Calculated properties

SnOS (P2<sub>1</sub>3, #198) by PBEsol → atomic volume 15.7 A^3/atom